1. indium monophosphide (InP), free-standing 2D crystal: r²SCAN (remark: doubtful) work function 6.00 eV
2. LuBiAl2O6 (P4/mmm): GGA-PBEsol lattice constant a 3.705 Å, lattice constant c 7.421 Å, density 8.705 g/cm³, mean distance to the nearest neighbour 1.996 Å
3. ScGaO₃ (No. 155): GGA-PBEsol mean electron mass 0.44 m_e
4. ordered SrHf₀.₅Ti₀.₅O₃ (No. 225), +1.6% equibiaxial strain in (001): GGA-PBE mean in-plane stress, positive in tension 5.289 GPa
5. GaInAsSb (P3m1): SCAN (remark: doubtful: it includes the strain energy of another functional's geometry) energy of formation -0.23 eV/atom
6. C54 titanium disilicide, at 6 gigapascals: GGA-PBEsol longest distance from Si to its first shell of neighbours 2.730 Å, change in volume -3.602 %
7. Mg₂ZnO₃ (No. 12), -3% equibiaxial strain in (010): HSE06@PBE calculated band gap 4.88 eV
8. sphalerite (zinc monosulfide), -0.75% equibiaxial strain in (110): GGA-PBEsol energy relative to the unstrained cell 1.154 meV/atom, mean in-plane stress, positive in tension -1.115 GPa
9. anti-Ruddlesden-Popper Ca4Sb2O (I4/mmm), +1.6% biaxial strain in the (001) plane: GLLB-SC mean electron mass 0.27 m_e
10. Sr₂HfMnO₆ (No. 123), P4/mmm starting geometry: LDA (remark: not the ground state; doubtful: it includes the strain energy of another functional's geometry) energy of formation -3.13 eV/atom
11. DyY (P-6m2), +1.6% uniaxial strain along [0001]: PET-OMat-S (machine-learned potential) volume 32.6 Å³/atom
12. Pb₅CdS₄Se₂ (No. 12): SevenNet-l3i5 (machine-learned potential) volume 27.0 Å³/atom